Calculated properties

We ran DFT (PBEsol) on the (11-20) face of KNbS<sub>2</sub> [P6<sub>3</sub>/mmc] (6.8 Å film) and found that its mean distance to the nearest neighbour is 2.556 Å, its distance between the film's outermost nuclei is 6.448 Å and its shortest distance between two atoms is 2.362 Å.